a learned potential (on structures that it relaxed and DFT didn't) gives the magnesium boride MgB$_4$ [Pnma] (ion: Mg, by: vacancy, directions: 1) a Mg vacancy migration barrier along the lowest-energy path (machine-learning potential) of 0.54 eV.